{"formula": "Mo_Co at the Σ5 (310)[001] STGB in fluorite-type CoSi2", "case": "solute concentration per unit boundary area: 1.12 nm⁻²", "xc": "r2SCAN", "remark": "a lower structure may exist; a lower, rearranged form isn't counted", "shortest Mo-Si distance [Å]": 2.47, "shortest Mo-Co distance [Å]": 2.78, "Bader charge of the Mo solute [e]": 0.36, "expansion normal to the boundary, relative to the clean one [Å]": 0.01}